DFT results

Li3PtPd8 (space group R-3m) was studied in PET-OMAD-S (machine-learned potential), where its c44 equals 34.39 GPa, its νH equals 0.331, its isotropic aggregate VP equals 4.640 km s⁻¹, its speed of sound (shear waves, polycrystal) equals 2.331 km s⁻¹ and its elastic Debye temperature θD equals 305.8 K. WRhPd6 (space group P4/mmm) was studied in SevenNet-l3i5 (machine-learned potential), where its c44 equals 82.49 GPa, its maximum zone-centre phonon frequency ω_max of the modelled cell equals 207.7 cm-1, its νH equals 0.367, its isotropic aggregate VP equals 4.677 km s⁻¹, its speed of sound (shear waves, polycrystal) equals 2.142 km s⁻¹ and its elastic Debye temperature θD equals 288.9 K. Within MACE-MPA-0 (machine-learned potential), HfMo3Ti2N6 (space group P3m1) is found to have a c44 of 129.9 GPa, a νH of 0.302, an isotropic aggregate VP of 7.756 km s⁻¹, a speed of sound (shear waves, polycrystal) of 4.132 km s⁻¹ and an elastic Debye temperature θD of 631.3 K. CrV2ZnN (space group P4/mmm) was studied in SevenNet-0 (machine-learned potential), where its c44 equals 44.27 GPa, its νH equals 0.395, its isotropic aggregate VP equals 7.110 km s⁻¹, its speed of sound (shear waves, polycrystal) equals 2.958 km s⁻¹ and its elastic Debye temperature θD equals 438.8 K. Within PET-OMat-S (machine-learned potential), MgSn4Se5 (space group R-3m) is found to have a c44 of 35.91 GPa, a νH of 0.298, an isotropic aggregate VP of 3.776 km s⁻¹, a speed of sound (shear waves, polycrystal) of 2.025 km s⁻¹ and an elastic Debye temperature θD of 225.8 K. Within MEAM (force field), Ti5Ni3 (space group P4/mmm) is found to have a c44 of 80.56 GPa, a νH of 0.307, an isotropic aggregate VP of 5.854 km s⁻¹, a speed of sound (shear waves, polycrystal) of 3.090 km s⁻¹ and an elastic Debye temperature θD of 424.9 K. Within PET-OMat-S (machine-learned potential), B4P2AsSb (space group P3m1) is found to have a c44 of 98.89 GPa, a νH of 0.162, an empirical Vickers hardness estimate of 17.18 GPa, an isotropic aggregate VP of 7.920 km s⁻¹, a speed of sound (shear waves, polycrystal) of 5.032 km s⁻¹ and an elastic Debye temperature θD of 684.4 K. Within MACE-MPA-0 (machine-learned potential), Ir4Ni3Ag (space group P-4m2) is found to have a c44 of 112.8 GPa, a νH of 0.315, an isotropic aggregate VP of 4.865 km s⁻¹, a speed of sound (shear waves, polycrystal) of 2.528 km s⁻¹ and an elastic Debye temperature θD of 352.8 K. Within PET-OMat-S (machine-learned potential), ordered Mg0.25Zn0.75Te (space group P-4m2) is found to have a c44 of 23.45 GPa, a νH of 0.309, an isotropic aggregate VP of 3.579 km s⁻¹, a speed of sound (shear waves, polycrystal) of 1.882 km s⁻¹ and an elastic Debye temperature θD of 199.9 K. Within PET-OMAD-S (machine-learned potential), NbMoCdC (space group P-3m1) is found to have a c44 of 67.14 GPa, a νH of 0.292, an isotropic aggregate VP of 5.179 km s⁻¹, a speed of sound (shear waves, polycrystal) of 2.809 km s⁻¹ and an elastic Debye temperature θD of 380.2 K. Within SevenNet-0 (machine-learned potential), ordered MnRu2Si0.5Ge0.5 (space group P4/mmm) (fixed Mn2Co4SiGe cell) is found to have a c44 of 113.3 GPa, a νH of 0.413, an isotropic aggregate VP of 7.059 km s⁻¹, a speed of sound (shear waves, polycrystal) of 2.717 km s⁻¹ and an elastic Debye temperature θD of 407.1 K. Within MACE-MPA-0 (machine-learned potential), VMnIr2 (space group P4/mmm) is found to have a c44 of 170.5 GPa, a νH of 0.231, an isotropic aggregate VP of 5.481 km s⁻¹, a speed of sound (shear waves, polycrystal) of 3.243 km s⁻¹ and an elastic Debye temperature θD of 447.1 K. Within EAM (force field), Fe2Co7 (space group P-31m) is found to have a c44 of 45.80 GPa, a νH of 0.357, an isotropic aggregate VP of 5.213 km s⁻¹, a speed of sound (shear waves, polycrystal) of 2.459 km s⁻¹ and an elastic Debye temperature θD of 368.1 K. Ti4C3As (space group R-3m) was studied in PET-OMAD-S (machine-learned potential), where its c44 equals 78.53 GPa, its νH equals 0.295, its isotropic aggregate VP equals 7.506 km s⁻¹, its speed of sound (shear waves, polycrystal) equals 4.048 km s⁻¹ and its elastic Debye temperature θD equals 595.6 K. LuCr4Cu3O12 (space group Im-3) was studied in DFT (PBEsol), where its c44 equals 105.5 GPa, its largest local spin magnetic moment μ_spin equals 1.729 μ_B, its νH equals 0.301, its isotropic aggregate VP equals 7.548 km s⁻¹, its speed of sound (shear waves, polycrystal) equals 4.024 km s⁻¹ and its elastic Debye temperature θD equals 637.0 K. La2ZnSi (space group P4/mmm) was studied in SevenNet-0 (machine-learned potential), where its c44 equals 21.73 GPa, its νH equals 0.358, its isotropic aggregate VP equals 3.469 km s⁻¹, its speed of sound (shear waves, polycrystal) equals 1.631 km s⁻¹ and its elastic Debye temperature θD equals 184.7 K. Within SevenNet-l3i5+D3(BJ) (machine-learned potential), ThOI2 (space group R3m) is found to have a c44 of 6.25 GPa and a νH of 0.332. BaMgAg2Nb2O8 (space group P-3) was studied in MACE-MPA-0 (machine-learned potential), where its c44 equals 21.17 GPa, its νH equals 0.361, its isotropic aggregate VP equals 4.473 km s⁻¹, its speed of sound (shear waves, polycrystal) equals 2.085 km s⁻¹ and its elastic Debye temperature θD equals 281.4 K. AgAu3Ga4O8 (space group R-3m) was studied in DFT (PBEsol), where its c44 equals 27.02 GPa, its νH equals 0.346, its isotropic aggregate VP equals 5.061 km s⁻¹, its speed of sound (shear waves, polycrystal) equals 2.457 km s⁻¹ and its elastic Debye temperature θD equals 359.5 K. Cs2NaInClF5 (space group I4mm) was studied in PET-OMat-S+D3(BJ) (machine-learned potential), where its c44 equals 13.34 GPa, its νH equals 0.300, its isotropic aggregate VP equals 3.304 km s⁻¹, its speed of sound (shear waves, polycrystal) equals 1.765 km s⁻¹ and its elastic Debye temperature θD equals 215.3 K. Li8SF6 (space group R-3) was studied in PET-MAD-S 1.6+D3(BJ) (machine-learned potential), where its c44 equals 20.31 GPa, its νH equals 0.304, its isotropic aggregate VP equals 6.095 km s⁻¹, its speed of sound (shear waves, polycrystal) equals 3.231 km s⁻¹ and its elastic Debye temperature θD equals 495.9 K. V3MnAl2C2 (space group P3m1) was studied in PET-OMat-S (machine-learned potential), where its c44 equals 124.7 GPa, its νH equals 0.201, its isotropic aggregate VP equals 7.912 km s⁻¹, its speed of sound (shear waves, polycrystal) equals 4.838 km s⁻¹ and its elastic Debye temperature θD equals 699.1 K. RbCuF6 (space group R-3m) was studied in PET-MAD-S 1.6 (machine-learned potential), where its c44 equals 3.86 GPa, its νH equals 0.353, its isotropic aggregate VP equals 2.864 km s⁻¹, its speed of sound (shear waves, polycrystal) equals 1.365 km s⁻¹ and its elastic Debye temperature θD equals 185.0 K. Sr3Ta2HfO9 (space group P-3m1) was studied in MACE-MPA-0 (machine-learned potential), where its c44 equals 94.36 GPa, its νH equals 0.312, its isotropic aggregate VP equals 5.854 km s⁻¹, its speed of sound (shear waves, polycrystal) equals 3.062 km s⁻¹ and its elastic Debye temperature θD equals 426.8 K. Ni2CoCuIn8 (space group P422) (fixed Ni2AgCuIn8 cell) was studied in PET-OMat-S (machine-learned potential), where its c44 equals 10.48 GPa, its νH equals 0.361, its isotropic aggregate VP equals 2.622 km s⁻¹, its speed of sound (shear waves, polycrystal) equals 1.223 km s⁻¹ and its elastic Debye temperature θD equals 150.4 K. Within PET-OMat-S (machine-learned potential), SnCdS2 (space group P-3m1) is found to have a c44 of 18.23 GPa, a νH of 0.347, an isotropic aggregate VP of 4.110 km s⁻¹, a speed of sound (shear waves, polycrystal) of 1.990 km s⁻¹ and an elastic Debye temperature θD of 233.4 K. SrMg6Al2 (space group P4/mmm) was studied in DFT (PBEsol), where its c44 equals 30.83 GPa, its νH equals 0.271, its isotropic aggregate VP equals 5.560 km s⁻¹, its speed of sound (shear waves, polycrystal) equals 3.114 km s⁻¹ and its elastic Debye temperature θD equals 357.8 K. ordered Hg0.4Zn0.6Te (space group R3m) was studied in PET-MAD-S 1.6 (machine-learned potential), where its c44 equals 17.04 GPa, its νH equals 0.309, its isotropic aggregate VP equals 3.227 km s⁻¹, its speed of sound (shear waves, polycrystal) equals 1.695 km s⁻¹ and its elastic Debye temperature θD equals 179.2 K. Within PET-OMat-S (machine-learned potential), NbCoNi2Al4 (space group P4/mmm) is found to have a c44 of 100.1 GPa, a νH of 0.299, an isotropic aggregate VP of 6.381 km s⁻¹, a speed of sound (shear waves, polycrystal) of 3.417 km s⁻¹ and an elastic Debye temperature θD of 478.9 K. Within DFT (r2SCAN), CeNiSi (space group P63/mmc) is found to have a c44 of 42.93 GPa, a νH of 0.342, an isotropic aggregate VP of 4.902 km s⁻¹, a speed of sound (shear waves, polycrystal) of 2.402 km s⁻¹ and an elastic Debye temperature θD of 303.2 K. Within DFT-LDA, Tl2LiAlH6 (space group Fm-3m) is found to have a c44 of 27.02 GPa, a median optical transition energy of 4.392 eV, a νH of 0.296, an isotropic aggregate VP of 3.265 km s⁻¹, a speed of sound (shear waves, polycrystal) of 1.757 km s⁻¹ and an elastic Debye temperature θD of 260.4 K. Mg2La2Sb2C (space group I4/mmm) was studied in MACE-MPA-0 (machine-learned potential), where its c44 equals 31.07 GPa, its νH equals 0.245, its isotropic aggregate VP equals 4.513 km s⁻¹, its speed of sound (shear waves, polycrystal) equals 2.621 km s⁻¹ and its elastic Debye temperature θD equals 296.2 K.